Calculated properties

formula	functional	average volume per atom [Å^3/atom]
eta-carbide Mo₃Co₃C	r2SCAN	12.1
zinc-blende beryllium sulfide	r2SCAN+rVV10	14.3